DFT results

| compound | symmetry | case | functional | remark | result |
|---|---|---|---|---|---|
| TaCo2As2 | P-3m1 | on the lattice of TaCo2P2 | r2SCAN meta-GGA | - | D(E) averaged from about 0.2 eV below to about 0.2 eV above E_F 0.479 states/eV per atom |
| intermetallic Ti5Mo | P4/mmm | - | BLYP | - | D(E) averaged from about 0.2 eV below to about 0.2 eV above E_F 2.127 states/eV per atom |
| NbO (niobium oxide) | Pm-3m | [111] axis strained uniaxially by -1% | LAK | - | D(E) averaged from about 0.2 eV below to about 0.2 eV above E_F 0.331 states/eV per atom; strain energy 1.302 meV atom⁻¹; uniaxial stress (tension positive) -2.964 GPa |
| CaLaRu2Sn2 | P4mm | +1.5% biaxial strain in the (001) plane | rev-vdW-DF2 | - | D(E) averaged from about 0.2 eV below to about 0.2 eV above E_F 0.636 states/eV per atom; strain energy 5.643 meV atom⁻¹; mean biaxial stress (tension positive) 2.421 GPa |
| W | P6/mmm | - | r2SCAN meta-GGA | - | D(E) averaged from about 0.2 eV below to about 0.2 eV above E_F 1.249 states/eV per atom; Fermi velocity averaged over the Fermi surface 3.678 10⁵ m/s |
| Se5 Sn3 Te1 | P3m1 | - | optB88-vdW | - | D(E) averaged from about 0.2 eV below to about 0.2 eV above E_F 0.195 states/eV per atom |
| intermetallic TiRh2Al3 | P4/mmm | +1.5% biaxial strain in (001), no Poisson relaxation | r2SCAN meta-GGA | - | D(E) averaged from about 0.2 eV below to about 0.2 eV above E_F 0.387 states/eV per atom; strain energy 7.551 meV atom⁻¹; mean biaxial stress (tension positive) 5.515 GPa |
| VTl2F4 (vanadium thallium fluoride) | I4/mmm | +0.8% equibiaxial strain in (001) | GGA-PBEsol | - | D(E) averaged from about 0.2 eV below to about 0.2 eV above E_F 0.486 states/eV per atom; spin polarization near E_F 75.31 %; largest local spin magnetic moment μ_spin 2.101 μ_B; strain energy 0.412 meV atom⁻¹; mean biaxial stress (tension positive) 0.566 GPa |
| VAlO2 (vanadium aluminum oxide) | R-3m | - | r²SCAN+D3(BJ) | doubtful: the cells may be in different spin or electronic states, so their differences needn't come from the stated change | D(E) averaged from about 0.2 eV below to about 0.2 eV above E_F 0.559 states/eV per atom; Fermi velocity averaged over the Fermi surface 2.805 10⁵ m/s |
| Zr3TiO | Pm-3m | - | HSEsol+SOC | - | D(E) averaged from about 0.2 eV below to about 0.2 eV above E_F 0.645 states/eV per atom; Voigt–Reuss–Hill shear modulus 90.22 GPa; VRH-averaged elastic modulus E 225.4 GPa; second-order elastic constant C11 259.4 GPa; second-order elastic constant C12 94.93 GPa; second-order elastic constant C44 95.99 GPa |
| intermetallic Rh7Ga | Fm-3m | fixed Co7Ga cell | r²SCAN+rVV10 | doubtful | D(E) averaged from about 0.2 eV below to about 0.2 eV above E_F 0.763 states/eV per atom |
| SrCu4P2 | R-3m | - | optB88-vdW | - | D(E) averaged from about 0.2 eV below to about 0.2 eV above E_F 0.194 states/eV per atom |
| TiPdS2 (titanium palladium sulfide) | R-3m | - | GGA-PBEsol | - | D(E) averaged from about 0.2 eV below to about 0.2 eV above E_F 0.614 states/eV per atom; Fermi velocity averaged over the Fermi surface 3.433 10⁵ m/s; Voigt–Reuss–Hill shear modulus 33.34 GPa; VRH-averaged elastic modulus E 89.58 GPa; second-order elastic constant C11 112.9 GPa; second-order elastic constant C12 38.88 GPa |
| C1 Hf3 N2 Nb1 | I4mm | - | WC | - | D(E) averaged from about 0.2 eV below to about 0.2 eV above E_F 0.375 states/eV per atom |
| Au1 Ge2 In1 O6 | R3 | - | r²SCAN+rVV10 | - | D(E) averaged from about 0.2 eV below to about 0.2 eV above E_F 0.240 states/eV per atom |
| C1 Si3 | C2/m | - | GFN1-xTB (tight binding) | - | D(E) averaged from about 0.2 eV below to about 0.2 eV above E_F 0.325 states/eV per atom |
| intermetallic Ta2CoAl3 | R-3m | [11-20] axis strained uniaxially by +1% | r²SCAN+rVV10 | - | D(E) averaged from about 0.2 eV below to about 0.2 eV above E_F 0.745 states/eV per atom; strain energy 1.313 meV atom⁻¹; uniaxial stress (tension positive) 2.882 GPa |
| Cd3 Se4 Sn2 Te1 | R3m | - | GGA-PBEsol | - | D(E) averaged from about 0.2 eV below to about 0.2 eV above E_F 0.184 states/eV per atom |
| Sn2HfTe6 (tin hafnium telluride) | C2/m | fixed Sn2TiTe6 cell | optB86b-vdW | - | D(E) averaged from about 0.2 eV below to about 0.2 eV above E_F 0.708 states/eV per atom |
| intermetallic TaCrMn | Imma | - | r2SCAN meta-GGA | - | D(E) averaged from about 0.2 eV below to about 0.2 eV above E_F 0.862 states/eV per atom; spin polarization near E_F 34.87 %; largest local spin magnetic moment μ_spin 2.133 μ_B |
| V3Mo3Sb2 (vanadium molybdenum antimonide) | R32 | - | HISS | - | D(E) averaged from about 0.2 eV below to about 0.2 eV above E_F 0.485 states/eV per atom |
| SrAu4In | F-43m | - | r2SCAN meta-GGA | - | D(E) averaged from about 0.2 eV below to about 0.2 eV above E_F 0.549 states/eV per atom; unscreened plasma energy averaged over polarisation directions 4.926 eV; (ρλ)_avg over directions 12.81 10⁻¹⁶ Ω m² |
| intermetallic AuSn2 | R-3m | shear strain of +2.25% between the [11-20] and [0001] directions | rVV10 | - | D(E) averaged from about 0.2 eV below to about 0.2 eV above E_F 0.503 states/eV per atom; Fermi velocity averaged over the Fermi surface 9.381 10⁵ m/s |
| intermetallic Au4AgIn | C2/m | uniaxial [001] strain of +1.6%, laterally clamped | SCAN | - | D(E) averaged from about 0.2 eV below to about 0.2 eV above E_F 0.306 states/eV per atom |
| As1 Cu2 Si1 Sr1 | I4mm | - | SG4 | - | D(E) averaged from about 0.2 eV below to about 0.2 eV above E_F 0.237 states/eV per atom |
| intermetallic Ti5In | P-62m | -0.5% equibiaxial strain in (0001) | HSE06 hybrid DFT | - | D(E) averaged from about 0.2 eV below to about 0.2 eV above E_F 0.557 states/eV per atom; strain energy 0.745 meV atom⁻¹; mean biaxial stress (tension positive) -1.345 GPa |
| HfPt3B (hafnium platinum boride) | Pm-3m | fixed HfRh3B cell | HSE06 hybrid DFT | - | D(E) averaged from about 0.2 eV below to about 0.2 eV above E_F 0.478 states/eV per atom |
| Co2NiAl | P4/mmm | at 3 GPa | HSE06 hybrid DFT | - | D(E) averaged from about 0.2 eV below to about 0.2 eV above E_F 0.262 states/eV per atom; spin polarization near E_F 0.74 %; largest local spin magnetic moment μ_spin 1.970 μ_B |
| intermetallic CrRh5 | Cmmm | - | GGA-PBEsol | - | D(E) averaged from about 0.2 eV below to about 0.2 eV above E_F 0.957 states/eV per atom; spin polarization near E_F 22.23 %; Voigt–Reuss–Hill shear modulus 173.0 GPa; VRH-averaged elastic modulus E 430.9 GPa; largest local spin magnetic moment μ_spin 1.266 μ_B; Hill-averaged Poisson ratio 0.245 |
| intermetallic Hf3Mg2 | R-3m | - | DFT-LDA | - | D(E) averaged from about 0.2 eV below to about 0.2 eV above E_F 1.286 states/eV per atom |
| intermetallic Rh5Au | P4/mmm | fixed Pt5Au cell | GGA-PBEsol | - | D(E) averaged from about 0.2 eV below to about 0.2 eV above E_F 1.582 states/eV per atom |
| intermetallic CaGa3Al | I4mm | under 8 GPa | AM05 | - | D(E) averaged from about 0.2 eV below to about 0.2 eV above E_F 0.176 states/eV per atom |